formula, symmetry, case, theory, remark, result
Ti3ZnC, R-3m, -, DFT-PBEsol, -, density of states within about 0.4 eV of the Fermi level 0.599 states/eV per atom
LaTl2BiSe4, P2/m, -, hybrid DFT (HSE06), -, computed widest gap near the Fermi level 1.086 eV; computed gap between filled and empty levels 1.086 eV
SnPt3S4Se4, P-3m1, -, DD-RSH-CAM, -, computed widest gap near the Fermi level 0.782 eV; computed gap between filled and empty levels 0.782 eV
ScAuIn, No. 189, -, PET-OMat-S (machine-learned potential), -, bulk modulus 90 GPa
InAlNSb, P3m1, -, TM, doubtful, mean Fermi velocity 4.053 10⁵ m/s
Nb4Pd5, I4/mmm, "neutral Pd-on-Nb antisite, 27-atom cell", r²SCAN+SOC, -, density of states within about 0.4 eV of the Fermi level 0.778 states/eV per atom
Nb4Ru8LiIn3, No. 221, -, DFT-PBEsol, -, density of states within about 0.4 eV of the Fermi level 0.603 states/eV per atom; energy of mixing from NbRu2Li and NbRu2In in the Fm-3m structure 15.68 meV/atom
filled skutterudite Co4SnSb12, -, "neutral vacant Sb site, 34-atom cell", r²SCAN+rVV10, -, density of states within about 0.4 eV of the Fermi level 0.226 states/eV per atom
Bi2S3, P-1, "neutral S vacancy (6-fold site), 30-atom cell, Bi-rich", BLYP+D3, doubtful: it includes the strain energy of another functional's geometry, formation energy 1.5 eV
IrSbAs, No. 14, "(001) facet, 8.8 Å film", r²SCAN+D3(BJ)-ATM, -, surface energy 1.5 J/m²
Sc2Mn2CSi2, No. 139, "(100) facet, 9.4 Å film", DFT (r2SCAN), -, net magnetic moment 0.5 μB per atom
Sr3Sc2Cu2O5Se2, No. 139, "Bi substitutional on Se, 1 in 4", optPBE-vdW, doubtful: it includes the strain energy of another functional's geometry, substitution energy 2.4 eV
Ta2PdSe6, No. 12, "S substitutional on Se (site 2 of 3), 1 in 18", MS0, doubtful: it includes the strain energy of another functional's geometry, substitution energy -0.3 eV
Zr4Ni7PdSb4, No. 187, close pair, PET-MAD-S 1.6 (machine-learned potential), -, interaction energy of the pair (negative for attraction) 0.013 eV
RuRh4Pt4, No. 139, "(100) facet, 8.2 Å film", DFT (r2SCAN), -, surface energy 2.4 J/m²
RbEuO2, R-3m, -, DFT (r2SCAN), -, density of states within about 0.4 eV of the Fermi level 0.300 states/eV per atom; spin polarisation near the Fermi level 100 %; largest spin moment on one atom 5.922 μB
MgCu2SiS4, Pmn21, "Sr substituting for Mg, 1 in 4", WC, doubtful: it includes the strain energy of another functional's geometry, substitution energy -1.2 eV
MgFeCo3O8, No. 166, "neutral vacant O site (4-fold site), 26-atom cell", HSE12s, -, net spin moment of the cell 10 μB; largest spin moment on one atom 4.052 μB
Au2GaSn2, No. 36, "(110) facet, 8.1 Å film", DFT (r2SCAN), -, density of states within about 0.2 eV of the Fermi level 0.368 states/eV per atom
Mo2V2S5Se3, No. 6, "Nb substitutional on vanadium (next to 1 S and 5 Se), 1 in 4", DFT (LDA), doubtful: it includes the strain energy of another functional's geometry, substitution energy -0.3 eV
TaW3S2Se6, P-6m2, "neutral S-on-Se antisite (site 2 of 3), 48-atom cell", rev-vdW-DF2, -, density of states within about 0.4 eV of the Fermi level 0.182 states/eV per atom
perovskite LuGaO3, No. 62, "(100) facet, 11.0 Å film", hybrid DFT (HSE06), -, computed smallest direct gap 4.179 eV
InAuCuBi, No. 156, "(11-20) facet, 4.3 Å film", rev-vdW-DF2, -, work function 4.6 eV
La4InCl5, P-1, "Se substituting for Cl (site 2 of 3), 1 in 20", GAM, doubtful: it includes the strain energy of another functional's geometry, substitution energy -0.2 eV
Ca2Au3Al4Si2, No. 65, -, DFT-PBEsol, -, lowest optical phonon at the zone centre (negative if imaginary) 58.71 cm⁻¹
Zr5BN4, I4/m, "Ta substituting for Zr (next to 1 B and 5 N), 1 in 15", DFT (r2SCAN), -, substitution energy 1.5 eV
Cd3Hg4ZnS8, Pm, "neutral S vacancy (site 3 of 8), 32-atom cell", DFT (r2SCAN), -, mean outward shift of the defect site's first shell of neighbours -0.301 Å; largest shift of a host atom 0.761 Å
SrHfSb2, R-3m, "(11-20) surface, 8.4 Å film", DFT (LDA), -, ionization potential 3.9 eV
Cu2GeS2Te, No. 44, -, r²SCAN+rVV10, -, formation energy -0.3 eV per atom
D019 WIr3, P63/mmc, "Ag substituting for W, 1 in 6", hybrid DFT (HSE06), -, density of states within about 0.4 eV of the Fermi level 0.352 states/eV per atom
Ti4Zn2AlGa5, No. 8, -, hybrid DFT (HSE06), -, formation energy -0.5 eV per atom
2H ε-gallium monoselenide, -, "Au substitutional on Se (site 2 of 2), 1 in 16", DSH, -, computed gap between filled and empty levels 0.000 eV